{"formula": "KCaBe2(BO3)2F", "sg": "P-31c", "xc": "r2SCAN shifted to the HSE06 gap", "n(0)": 1.59, "ion-clamped dielectric constant": 2.52, "refractive index at 589 nm": 1.60, "birefringence Δn at long wavelengths": 0.044, "optical anisotropy Δn (589 nm)": 0.046, "Abbe number V_d": 81}
{"formula": "CsBiMgTe3", "sg": "P21/m", "xc": "r2SCAN shifted to the HSE06 gap with spin–orbit coupling", "n(0)": 2.99, "ion-clamped dielectric constant": 8.95, "refractive index at 589 nm": 3.09, "birefringence Δn at long wavelengths": 0.506, "optical anisotropy Δn (589 nm)": 0.782, "optical absorption edge at 1 μm⁻¹ (direct transitions only) [eV]": 1.43}
{"formula": "AcZn2VN4", "sg": "I-42m", "xc": "r2SCAN shifted to the HSE06 gap", "n(0)": 2.70, "ion-clamped dielectric constant": 7.31, "refractive index at 589 nm": 2.91, "birefringence Δn at long wavelengths": 0.048, "optical anisotropy Δn (589 nm)": 0.009, "optical absorption edge at 1 μm⁻¹ (direct transitions only) [eV]": 2.74}
{"formula": "Ba3PoO6", "sg": "P21/c", "xc": "r2SCAN shifted to the HSE06 gap", "n(0)": 1.96, "ion-clamped dielectric constant": 3.86, "refractive index at 589 nm": 2.02, "birefringence Δn at long wavelengths": 0.021, "optical anisotropy Δn (589 nm)": 0.023, "Abbe number V_d": 23}
{"formula": "Li4Tb3TmSe8", "sg": "R-3m", "xc": "r2SCAN shifted to the HSE06 gap", "n(0)": 2.48, "ion-clamped dielectric constant": 6.14, "refractive index at 589 nm": 2.65, "birefringence Δn at long wavelengths": 0.111, "optical anisotropy Δn (589 nm)": 0.153, "optical absorption edge at 1 μm⁻¹ (direct transitions only) [eV]": 3.44}
{"formula": "Li3TlIn2O6", "sg": "C2/m", "xc": "r2SCAN shifted to the HSE06 gap", "n(0)": 2.01, "ion-clamped dielectric constant": 4.03, "refractive index at 589 nm": 2.07, "birefringence Δn at long wavelengths": 0.060, "optical anisotropy Δn (589 nm)": 0.060, "Abbe number V_d": 21}
{"formula": "Cs4ThO4", "sg": "C2/m", "xc": "r2SCAN+rVV10 shifted to the HSE06 gap", "n(0)": 1.92, "ion-clamped dielectric constant": 3.70, "refractive index at 589 nm": 1.98, "birefringence Δn at long wavelengths": 0.040, "optical anisotropy Δn (589 nm)": 0.050, "Abbe number V_d": 21}
{"formula": "orthorhombic Sb2Se3", "observed": "refractive index = 4.939 (at 800 nm, crystalline state, ellipsometry), electronic permittivity = 13.7 (Sb2S3 type, single crystal, in the basal plane, 300 K, infrared reflectivity)", "xc": "r2SCAN+rVV10 shifted to the HSE06 gap", "n(0)": 3.30, "ion-clamped dielectric constant": 10.9, "refractive index at 589 nm": 3.89, "birefringence Δn at long wavelengths": 0.245, "optical anisotropy Δn (589 nm)": 0.754, "optical absorption edge at 1 μm⁻¹ (direct transitions only) [eV]": 1.29}
{"formula": "MnCl2F", "sg": "C2/m", "xc": "r2SCAN+U shifted to the HSE06 gap", "n(0)": 2.12, "ion-clamped dielectric constant": 4.47, "refractive index at 589 nm": 3.02, "birefringence Δn at long wavelengths": 0.436, "optical anisotropy Δn (589 nm)": 1.730, "optical absorption edge at 1 μm⁻¹ (direct transitions only) [eV]": 2.08}
{"formula": "Na5AuO4", "sg": "C2/m", "xc": "r2SCAN shifted to the HSE06 gap", "n(0)": 1.82, "ion-clamped dielectric constant": 3.32, "refractive index at 589 nm": 1.88, "birefringence Δn at long wavelengths": 0.258, "optical anisotropy Δn (589 nm)": 0.298, "Abbe number V_d": 17}
{"formula": "alpha-PbO", "sg": "P4/nmm", "observed": "refractive index = 2.61 (litharge), size of the birefringence = 0.13 (litharge, at 671 nm, ordinary minus extraordinary index, Li light)", "xc": "r2SCAN+rVV10 shifted to the HSE06 gap", "n(0)": 2.42, "ion-clamped dielectric constant": 5.84, "refractive index at 589 nm": 2.56, "birefringence Δn at long wavelengths": 0.092, "optical anisotropy Δn (589 nm)": 0.103, "optical absorption edge at 1 μm⁻¹ (direct transitions only) [eV]": 3.27}
{"formula": "Sr2CdAsP", "sg": "Cmc21", "xc": "r2SCAN+rVV10 shifted to the HSE06 gap", "n(0)": 2.91, "ion-clamped dielectric constant": 8.46, "refractive index at 589 nm": 3.47, "birefringence Δn at long wavelengths": 0.054, "optical anisotropy Δn (589 nm)": 0.074, "optical absorption edge at 1 μm⁻¹ (direct transitions only) [eV]": 1.62}
{"formula": "Li3VF6", "sg": "Pna21", "xc": "r2SCAN+U shifted to the HSE06 gap", "n(0)": 1.46, "ion-clamped dielectric constant": 2.13, "refractive index at 589 nm": 1.47, "birefringence Δn at long wavelengths": 0.027, "optical anisotropy Δn (589 nm)": 0.028, "Abbe number V_d": 79}
{"formula": "NiMn5Br12", "sg": "C2/m", "xc": "r2SCAN+U+rVV10 shifted to the HSE06 gap", "n(0)": 1.95, "ion-clamped dielectric constant": 3.81, "refractive index at 589 nm": 2.00, "birefringence Δn at long wavelengths": 0.048, "optical anisotropy Δn (589 nm)": 0.054, "Abbe number V_d": 28}
{"formula": "C14H13N5OZn", "sg": "P-1", "xc": "r2SCAN+rVV10 shifted to the HSE06 gap", "n(0)": 1.85, "ion-clamped dielectric constant": 3.43, "refractive index at 589 nm": 1.92, "birefringence Δn at long wavelengths": 0.389, "optical anisotropy Δn (589 nm)": 0.440, "Abbe number V_d": 16}
{"formula": "BaLaSe2F", "sg": "P4/nmm", "xc": "r2SCAN+rVV10 shifted to the HSE06 gap", "n(0)": 2.30, "ion-clamped dielectric constant": 5.29, "refractive index at 589 nm": 2.44, "birefringence Δn at long wavelengths": 0.111, "optical anisotropy Δn (589 nm)": 0.155, "optical absorption edge at 1 μm⁻¹ (direct transitions only) [eV]": 2.71}